First-principles data

Crystal	Space group	Case	Functional	Remark	Result
AlIn3As4	Amm2	using the In3AlP4 cell parameters	r2SCAN	-	mean distance to the nearest neighbour 2.466 Å; mean distance from the As site to its 4 nearest neighbours 2.512 Å
In7P4As3	R3m	-	r2SCAN	-	calculated smallest direct gap 0.527 eV
Be2Cd3Te5	I-4m2	-	PET-OMat-S (machine-learned potential)	-	elastic constant C44 23.33 GPa; Poisson's ratio (Hill average) 0.309; longitudinal speed of sound in a polycrystal 3.526 km/s; transverse speed of sound in a polycrystal 1.853 km/s; elastic Debye temperature 197.7 K
Al3GaP3As	P3m1	-	r2SCAN+D3(BJ)	-	calculated band gap 1.8 eV
Fr2MoCuI6	Fm-3m	-	r2SCAN	not the ground state; without LO-TO splitting	highest zone-center phonon 161 cm-1
BeZnS2	Pmn21	-	r2SCAN+SOC	-	volume 17 Å³/atom
Mo8Ta	I4/mmm	at a pressure of 3 GPa	PBEsol	-	volume 15 Å³/atom
RaSnCl5F	Cm	-	PBEsol	-	volume 27 Å³/atom
In3CuP2S2	P-4m2	-	SevenNet-l3i5 (machine-learned potential)	-	bulk modulus 64 GPa
BaSrPtO3	C2/m	-	MACE-MPA-0 (machine-learned potential)	-	bulk modulus 90 GPa
NiCoLaP2	I-4m2	+2% biaxial (001) strain at constant perpendicular cell length	LDA	-	magnetic moment 0.1 μB/atom
Pt3Ta	P4/mmm	-	MS-PBEl	-	calculated band gap 0.0 eV